hexagonal GaN (P63mc) with Mn substituting for 2.78% of the Ga atoms (1.2×10²¹ cm⁻³), neutral dopants in a periodic supercell, lattice constants fixed at the undoped r2SCAN values, 3m site symmetry, without SOC
functional: LAK on r2SCAN geometries
remark: not checked against measurements
computed band center of the majority-spin Mn d states within the gap relative to E$_{VBM}$: 1.07 eV
computed bottom edge of the Mn d level (majority spin) in the gap relative to the VBM: 0.85 eV
computed E$_{top}$ of the majority-spin Mn d gap level − E$_{VBM}$: 1.34 eV
fractional occupation of the majority-spin Mn d level within the gap: 67 %
Mn-projected weight of the spin-majority Mn d gap state: 54 %